Calculated properties

crystal	symmetry	system	method	remark	result
H interstitial in a W(110)/monoclinic HfO2(010)/W(110) stack	-	3.8 Å inside the electrode from interface 1, 9.4×10¹³ per cm²	r2SCAN meta-GGA	one site in one model	nearest-neighbour distance of the H atom (H–W) 1.85 angstrom; Q_Bader(H) -0.58 e
a-InGaO (In:Ga = 1:5)	-	O atom (bonded to 4 Ga; 2.85 Å from the defect) at an O vacancy holding two H (charge +2; as one H on metal and a hydroxyl; the missing O was bonded to 1 In and 3 Ga; nearest metals Ga at 1.9 Å, Ga at 2.2 Å, Ga at 2.3 Å, In at 2.5 Å and Ga at 3.6 Å)	LAK on r²SCAN geometries	such values missed their lab check; a learned potential made the glass	C_Q(¹⁷O) -4.11 MHz
gas-phase dissociation AlMe(SH)⁺ → AlMe⁺ + SH	-	-	ωB97M-V//ωB97X-D3(BJ)	not checked against measurements	0 K dissociation energy 3.62 eV
CH3O* on Si/Ti-terminated Ti5Si3(0001)	-	-	optB88-vdW//rev-vdW-DF2	the same calculation in rev-vdW-DF2 missed its lab check; the program warned about an electronic state	ΔE_form with CH4, H2O and H2 gases as the energy reference -1.56 eV
a-Si3N4 with 4.3 F/nm² and 4.3 NH/nm²	-	RuO4 adsorbed, 1.16 nm² cell, gas at 10 Pa	transition-state theory on HSE06-D3(BJ)//r²SCAN+rVV10	not checked against measurements; one patch of a glass that a learned potential made; the slab has a lower form	log10 of the equilibrium site occupancy (fraction of sites) by the intact molecule at 250 °C, neglecting reactions -6.0
gas-phase dissociative ionization e⁻ + W(NtBu) → W + NtBu⁺ (rearranged) + 2 e⁻	-	-	B2GP-PLYP-D3(BJ)//ωB97X-D3(BJ)	not checked against measurements; spin-contaminated; a ground state's spin is unsure	thermochemical onset at 0 K 11.83 eV
an isolated pair of neutral H and Cd atoms	-	lowest electronic state found, classical scattering by the repulsive part of the potential, by centre-of-mass energy	scalar-relativistic MP2	not checked against measurements	transport cross-section σ_tr at E = 100 eV 1.07 Å²; transport cross-section σ_tr at E = 300 eV 0.523 Å²; transport cross-section σ_tr at E = 1000 eV 0.192 Å²; transport cross-section σ_tr at E = 3000 eV 0.0614 Å²
amorphous SiO2 bearing 4.1 OH groups per square nanometer	-	Hf atom (in C3H8HfN; bonded to N, and to 4 O of the surface) of the adsorbed product of the step O-H* + (O)2Hf(NEtMe)2* → (O)3Hf(NEtMe)* + HNEtMe (earlier: Hf(NEtMe)4 binds at O-H and loses NEtMe as HNEtMe, then the grafted group loses NEtMe as HNEtMe to another O-H), coverage 0.69 per nm²	HSE06 ΔSCF on r²SCAN+rVV10 geometries	its lab check passed, but had no case like this; one small patch, and a learned potential made the glass; the surface is metastable, as it has a lower form; its calibration, in a metal, may not carry over; the product may have lower forms; less sure for a transition metal in a compound	E_B(Hf 4f7/2) (adsorbate-free surface E_vac = 0, calibrated to one experimental line) 22.47 eV
amorphous In-Ga-Zn oxide (In:Ga:Zn = 1:3:6)	-	Zn atom (with a share of the trapped electrons; neighbours O at 1.90, 1.95 and 2.03 Å; nearest metal Zn at 2.58 Å; 2.61 Å from the defect) at an O vacancy holding one H (charge -1; as H on metal; the missing O was bonded to 2 Ga and 2 Zn; nearest metals Ga at 1.8 Å, Ga at 2.2 Å, Zn at 2.4 Å, Zn at 2.6 Å and Zn at 2.9 Å)	HSE06 on r²SCAN geometries	such values missed their lab check; a learned potential made the glass; metals trap two of the electrons, and in HSE06 such forms are almost never as stable as charge +1	electric quadrupole interaction constant C_Q(⁶⁷Zn) 25.0 MHz; asymmetry parameter η of the electric field gradient tensor 0.43
step with initial state cyclo[C(CH(CH3)2)CH2CH2C(CH3)CHCH]* and final state cyclo[C(CH(CH3)2)CHCH2C(CH3)CHCH]* + H* on Ru (10-15)	-	-	rev-vdW-DF2	-	r(C···H) of the scissile bond in the transition structure 1.46 angstrom; rigid-slab imaginary frequency at the first-order saddle point, given as a positive number 674 cm⁻¹; transition-state net Bader charge of the adsorbate -0.26 e; E_ZPE(TS) − E_ZPE(IS) -0.12 eV
o-ZrO2 (Pca2₁, polar)	-	stress-free, uniform polarization reversal with oxygen crossing the cation planes, through Pbcm	GGA-PBEsol	the same calculation in r2SCAN+rVV10 missed its lab check; real films switch at far lower fields	forward intrinsic coercive field (maximum-slope estimate from the switching path) 14.4 MV/cm; intrinsic E_c from the steepest slope of the path (backward) 14.4 MV/cm
SiC	P63mc	Ge on Si's site at the single Shockley stacking fault (3,1) on (0001), 4H polytype, Zhdanov numbers counted towards the Si face, charge 0	r²SCAN (VASP)	-	V_rel (far from the fault) 3.0 Å3
p(2×2) buckled-dimer reconstruction of clean Si(100)	-	band of the antisymmetric C-H stretch of CH3 bonded to N (the lower in wavenumber of 2 such; 2 modes per cell) at the reacting site after the step SiMe3(NMe2) → SiMe3* + NMe2*, 1.2 nm² cell	rev-vdW-DF2	the product may have lower forms	average bond length for the stretching mode 1.109 angstrom
NH3 on (111)-oriented diamond with a single hydrogen atom bonded to every surface carbon	-	coverage 1.14 per nm², intact	RPA@PBEsol//r²SCAN+rVV10	not checked against measurements	energy of adsorption, negative when adsorption is favorable -0.07 eV
monoclinic hafnia	-	N_O, on the O site with 3 Hf neighbours at a mean 2.08 Å, net spin 0 μB at charge +3 and 1 μB at charge +2, in a metastable form at charge +2	HISS	one charge is never the lowest (negative U); a lower electronic state was found; the carrier changes its orbital on the way; one vibration describes it poorly; from an extrapolated curve; such barriers missed their lab check, and real ones can be far lower	classical electron capture barrier at charge +3 from the configuration coordinate diagram 0.00 eV
bare Au(111) surface	-	ordered monolayer of the thiol C2H6S (R-SH → RS* + ½ H2, R = ethyl)	r²SCAN+rVV10 on rev-vdW-DF2 geometries	not checked against measurements; without the metal adatoms that real thiolates bind; without the herringbone reconstruction; a small difference, which magnifies errors	differential reaction energy per molecule from 3.92 to 4.58 molecules/nm² (negative = favorable) -0.8 eV; differential reaction energy per molecule from 4.58 to 5.49 molecules/nm² (negative = favorable) 0.1 eV
the gas-phase dissociative ionization e⁻ + Mg(SiH3)2 → Mg(SiH3) + SiH3⁺ + 2 e⁻	-	-	CCSD(T)//ωB97X-D3(BJ)	not checked against measurements	thermochemical onset at 0 K 10.64 eV
bixbyite indium(III) oxide	-	O_i-Ti_In complex, in its lowest form at each charge	DD-r²SCAN	not checked against measurements	trace of the relaxation volume tensor for q = +2, E_F at the VBM 3.1 Å3; relaxation volume for q = +2, E_F at the CBM 14.5 Å3
amorphous In-Ga-Zn oxide (In:Ga:Zn = 5:1:3)	-	Zn atom (neighbours O at 1.89, 1.94, 1.99 and 2.02 Å; nearest metal Ga at 3.05 Å; 3.98 Å from the defect) at an O vacancy (charge +2; the missing O was bonded to 3 In and 1 Zn; nearest metals Zn at 2.1 Å, In at 2.5 Å, In at 2.8 Å, In at 2.9 Å and Zn at 3.2 Å)	r2SCAN meta-GGA	such values missed their lab check; a learned potential made the glass; includes a lasting rearrangement of the glass; the sign means little, as η is near 1	electric quadrupole interaction constant C_Q(⁶⁷Zn) -18.3 MHz; asymmetry parameter η of the electric field gradient tensor 0.94
*SiH3F → *SiH2F + *H on NbSi2(10-12) (Si-terminated)	-	-	rev-vdW-DF2	not checked against measurements	reaction energy E_rxn, non-interacting separate adsorbates -0.34 eV
titanium aluminide (TiAl)	P4/mmm, #123	CTB on (111), under 2% compressive biaxial strain in the plane	RPBE on r²SCAN geometries	not checked against measurements	fault energy per unit area 84.3 mJ/m²
gaseous MoBr2(CO)4	-	name: dibromotetracarbonylmolybdenum	r²SCAN-D4//ωB97X-D3(BJ)	not checked against measurements	VIE 8.09 eV; AIE 8.07 eV; vertical electron affinity 2.50 eV; EA_ad 3.38 eV; anion vertical detachment energy 3.82 eV
gas-phase EI fragmentation GaClI2 + e⁻ → [GaI2]⁺ + Cl + 2e⁻	-	-	CCSD(T)//ωB97X-D3(BJ)	not checked against measurements	thermochemical onset at 0 K 11.33 eV
gaseous i-Si4H10	-	name: isotetrasilane	PBE0-D3(BJ)//ωB97X-D3(BJ)	not checked against measurements	EA_ad 0.16 eV; anion vertical detachment energy 1.24 eV
clean Mo(110) surface	-	reaction [C2H3O]* + Hf(NMe2)4 → NMe2* + [C2H3O]Hf(NMe2)3* (Hf(NMe2)4 = tetrakis(dimethylamido)hafnium) at a full inhibitor layer of acetic acid (bound by AcOH → C2H3O* + O* + ½ H2; 3.9 per nm²), 1.54 nm² cell	r²SCAN+rVV10	not checked against measurements	apparent barrier (transition state vs. separated reactants) -0.07 eV; barrier height measured from the adsorbed state 0.87 eV; energy change of reaction from isolated reactants to adsorbed products -0.66 eV
non-crystalline Ga2O3	-	Ga atom (neighbours O at 1.78, 1.80, 1.84 and 1.88 Å; nearest metal Ga at 3.01 Å; 2.28 Å from the defect) at an O vacancy (charge +1; the missing O was bonded to 3 Ga; nearest metals Ga at 1.5 Å, Ga at 1.8 Å, Ga at 2.3 Å, Ga at 3.2 Å and Ga at 3.3 Å)	HSE06 on r²SCAN geometries	a learned potential made the glass; this form is never the stable one in HSE06	N_s↑ − N_s↓ in the atom's PAW sphere -0.002 electrons; α minus β p-electron population in the atom's PAW sphere -0.003 electrons; d-projected spin population within the atomic PAW sphere 0.000 electrons
gas-phase ion-pair formation e⁻ + Se(iPr)Cl → SeCl⁻ + iPr⁺ + e⁻	-	-	CCSD(T)//ωB97X-D3(BJ)	not checked against measurements	thermochemical onset at 0 K 7.57 eV
SrZrO3 (perovskite, 8 f.u. cell, 4 Ba in place of Sr)	-	one quasi-random cell, stress-free, space group Pmm2, pseudocubic axes a ≤ b ≤ c	GGA-PBEsol	not checked against measurements	a-axis lattice constant 4.125 angstrom; lattice parameter b 4.130 angstrom; c-axis lattice constant 4.153 angstrom; unit-cell volume per formula unit (V/Z) 70.77 Å3; average cation–anion–cation bond angle between linked octahedra 162.2 °
h-BN	P63/mmc	interstitial H next to interstitial H, at the measured lattice, charge +1, spin 1/2, about Cs symmetry, nucleus: B with 3 N at 1.44 to 1.45 Å, 3.03 Å from the atom with the most spin, mean of 2 alike	HSE06 hybrid DFT	this charge is never the stable one; in a test radical the isotropic part was over 25% off the all-electron value	¹¹B Fermi contact term A_iso -5.42 MHz; dipolar hyperfine coupling T of ¹¹B (A∥ = a_iso + 2T) 0.97 MHz
low-density amorphous InGaZnO4 (5.53 g/cm³)	-	O atom (bonded to 3 In; 3.24 Å from the defect) at an O vacancy holding one H (charge -1; as H on metal; the missing O was bonded to 1 In and 2 Zn; nearest metals Zn at 1.2 Å, In at 1.9 Å, Zn at 2.1 Å, Ga at 3.1 Å and Zn at 3.7 Å)	LAK on r²SCAN geometries	such values missed their lab check; a learned potential made the glass; metals trap two of the electrons, and in HSE06 such forms are almost never as stable as charge +1; includes a lasting rearrangement of the glass	C_Q(¹⁷O) 2.37 MHz
tetragonal HfO2 (P42/nmc) with Zr on 75% of cation sites in a layer-by-layer filling of adjacent cation planes normal to the polar phase's b axis	-	stress-free, Zr24Hf8O64 cell	r²SCAN+rVV10	this method missed its lab check	ΔE vs. Pca2_1 40.4 meV per formula unit
amorphous multicomponent oxide with In, Ga and Zn cations in a mole ratio of 2:1:3	-	O atom (bonded to 2 In and 1 Zn; 2.36 Å from the defect) at interstitial H (charge +1; as a hydroxyl; nearest metals In at 2.3 Å, Zn at 2.5 Å, In at 2.6 Å, Zn at 3.0 Å and In at 3.1 Å)	HSE06 on r²SCAN geometries	such values missed their lab check; a learned potential made the glass	C_Q(¹⁷O) 4.87 MHz